First-principles data

Compound  Space group  Case  Method  Remark  Solute-vacancy binding energy (positive if they attract) [eV]
NbN  #187  vacancy-mediated Rh diffusion, on Nb's site, paired with a vacancy of Nb  DFT-r2SCAN  not checked against measurements  0.92
TaC  Fm-3m  Cd migration by the vacancy mechanism, on C's site, paired with a vacancy of C  optB86b-vdW on r2SCAN geometries  not checked against measurements  0.11
VN  #187  vacancy-mediated Ti diffusion, on V's site, paired with a vacancy of V  PBEsol on r2SCAN geometries  not checked against measurements  0.33
AlTi₂C  #194  vacancy-mediated In diffusion, on Al's site, paired with a vacancy of Al  optB86b-vdW on r2SCAN geometries  not checked against measurements  0.10